extra O atom at an interstitial site near the amorphous Al2O3/amorphous InGa3Zn2O8 interface, amorphous Al2O3 layer, 2.9 Å away from interface 2, bonded to 2 oxygen when the charge is +2 and to 3 aluminum when it is -2 by TASK (remark: one site in one model; the glass itself may hold the carrier; the same calculation in HSE06 missed its lab check) → Fermi level above the amorphous InGa3Zn2O8 VBM at which charge states +1 and 0 have equal formation energy 0.45 eV
an O vacancy with added 2 H near the interface of amorphous HfO2 on amorphous InGa3Zn2O8, 1.4 Å into the amorphous InGa3Zn2O8 from interface 1 by HISS (remark: one site in one model; a metastable level in HSE06; the passivant doesn't stay bonded at the defect; includes a wider rearrangement of the stack; the same calculation in HSE06 missed its lab check) → Fermi level above the amorphous InGa3Zn2O8 VBM at which charge states +3 and +2 have equal formation energy 1.40 eV, Fermi level above the amorphous InGa3Zn2O8 VBM at which charge states +1 and 0 have equal formation energy 2.72 eV